First-principles data

compound; space group; case; functional; remark; result
α-cristobalite SiO2(101) surface with 4.9 single silanol groups per nm²; -; "surface O atom (bonded to H and Si, and to Hf of the adsorbate; 0.1 Å above the adsorbate-free surface's top heavy atom) beside the adsorbed product of the step O-Hf(NEtMe)3* + HCOOH → O-Hf(NEtMe)2(O2CH)* + HNEtMe (earlier: Hf(NEtMe)4 binds at O-H and loses NEtMe as HNEtMe), coverage 0.61 per nm²"; r²SCAN on r²SCAN+rVV10 geometries; the product may have lower forms; "Q_Bader of O (ground state) -1.44 e; Bader charge of O with the core hole (hole charge included) -0.87 e"
amorphous In-Ga-Zn oxide (In:Ga:Zn = 1:1:2); -; "O atom (neighbours Ga at 1.84 Å (which has 3 O), In at 2.09 Å (5 O), Zn at 2.16 Å (4 O), In at 2.39 Å (7 O); 2.54 Å from the defect) at an O vacancy holding one H (charge -1; as H on metal; the missing O was bonded to 1 In, 1 Ga and 1 Zn; nearest metals Ga at 1.7 Å, In at 2.2 Å, Zn at 2.4 Å, Zn at 3.1 Å and Zn at 3.2 Å)"; HSE06 ΔSCF on r²SCAN geometries; "not checked against measurements; a learned potential made the glass; it may ionize in a larger cell; metals trap two of the electrons, and in HSE06 such forms are almost never as stable as charge +1; without the cell's charged background, about 0.2 eV higher per unit of positive charge"; O 1s core-level shift (CLS) from the mean O binding energy in the pristine film -0.52 eV
H-terminated 2×1 surface of 3C-SiC(001); -; neutral Al atom on Si's site, 1.52 nm² cell; r²SCAN+rVV10; a carrier lies partly on the slab's underside; "avg. Al-host bond length (top atomic layer) 2.23 Å; average length of the Al–host bonds in the third atomic layer, in the trough between dimer rows 1.98 Å; mean host–Al bond length for substitutional Al in the third atomic layer under a dimer row 2.45 Å; average Al–host bond length, ninth atomic layer 2.19 Å; ⟨d(Al–host)⟩, top layer, site's H removed 2.40 Å"
2H-MoTe2; P63/mmc; interstitial Cr; r²SCAN+rVV10; -; "Cr–Mo nearest-neighbour bond length for charge +1 2.37 Å; Cr–Mo nearest-neighbour bond length for charge -1 2.40 Å"
ordered Ga0.125Al0.875N; Cm; Al-site K, an ordered alloy, on the 2a site with 4 N neighbours at a mean 1.90 Å; HSE06; "a lower state may be missing; a further charge may be stable"; lowest stable net charge -2 e
(100)-oriented Si0.5Ge0.5 with a 2×1 surface whose dimer atoms each carry one H; -; "etch step (*Si)GeF3 + HF(g) → *SiH + GeF4(g) (HF breaking the last Ge-Si back bond; once the site has reacted with 2 HF), at the Ge that starts bonded to F at 1.73, F at 1.75, F at 1.75 and Si at 2.39 Å, whose 2.39 Å bond breaks, 1.22 nm² cell"; r²SCAN+rVV10; one random arrangement of the alloy; "Δμ⊥ per cell (initial surface → TS, outward positive) -0.08 e Å; Hirshfeld (stockholder) charge of the reacting silicon atom in the activated complex 0.04 e; Hirshfeld (stockholder) charge of the reacting germanium atom in the activated complex 0.56 e; Hirshfeld (stockholder) charge of the reacting fluorine atom in the activated complex -0.16 e; Hirshfeld (stockholder) charge of the reacting hydrogen atom in the activated complex 0.02 e"
InN; -; In-site vanadium, charge +2; HSE06; from a small supercell, whose images affect the defect strongly; "shortest V–N interatomic distance 1.83 Å; V–N stretching force constant for the nearest N atom 12.0 eV/Å²; V–N distance (2nd to 4th nearest N atoms) 1.86 Å; V–N stretching force constant for the 2nd to 4th nearest N atoms 10.2 eV/Å²"
amorphous gallium zinc oxide with an atomic Ga:Zn ratio of 5:1; -; "Ga atom (bonded to 4 O; 3.96 Å from the defect) at interstitial H (charge -1; as H on metal; nearest metals Zn at 1.6 Å, Ga at 1.7 Å, Ga at 3.0 Å, Ga at 3.1 Å and Ga at 3.6 Å)"; HSE06 on r²SCAN geometries; "such values missed their lab check; a learned potential made the glass; usually not the lowest form at this charge"; quadrupole interaction constant C_Q of the ⁷¹Ga nucleus -23.8 MHz